Computed values

Cd3Mn3B4O12 (R3, no. 146)
functional: PBE+U
volume: 12.8 Å³ per atom

ScPb2NbO6 (Amm2)
functional: PBE
volume: 14.4 Å³ per atom